Simulation summary

ordered CsCaAs0.25P0.25Sb0.5 (No. 39), at 4.5 gigapascals by r²SCAN (remark: doubtful: two programs disagree under PBEsol) => mean electron mass 0.46 m_e
Ac2O3 (P-3m1), -3% biaxial strain in the (0001) plane, other dimensions held by HSE06 (remark: doubtful) => mean electron mass 0.84 m_e
ordered Mg0.5Cd0.5S0.25Se0.5Te0.25 (No. 38) by HSE06 => mean electron mass 0.18 m_e
CGa4Cl6O (No. 160), at 1 gigapascals by rVV10 (remark: doubtful) => mean electron mass 1.40 m_e
C7H5IO2 (P21), at 1.5 GPa by rVV10 (remark: doubtful) => mean electron mass 2.50 m_e
LaYO2Te (No. 107), -2.4% biaxial strain in (001), no Poisson relaxation by HSE06 => mean electron mass 3.38 m_e
6H-SiC, shear strain of +1.5% between the [1-100] and [11-20] directions by HLE17 => mean electron mass 0.56 m_e; vs observed: unstrained SiC (6H, P63mc): electron mass = 0.69 m_e
Cs3NbO2S2 (No. 44) by r²SCAN => mean electron mass 0.64 m_e
ordered Mg0.75Cd0.25TiN2 (No. 1) by PBEsol => mean electron mass 1.10 m_e
Sr2SnO4 (P42/ncm) by r²SCAN => mean electron mass 0.39 m_e
ordered FrNa0.5Li0.5Se (No. 115) by r²SCAN => mean electron mass 0.23 m_e
K2CdSiTe4 (Fmm2) by r²SCAN => mean electron mass 0.57 m_e